When the gas-phase reaction HfI(OMe)3 → Hf(OMe)3 + I is calculated with PBE0-D3(BJ), the initial-state Hf-I bond length for the ligand that is lost is 2.751 Å, the total Wiberg-Mayer bond order to the leaving ligand is 0.92, the relaxed force constant (1/compliance constant) of the scissile bond is 143 N/m, the QTAIM charge of the leaving ligand in the reactant is -0.65 e and the unrelaxed electronic dissociation energy is 422 kJ mol⁻¹.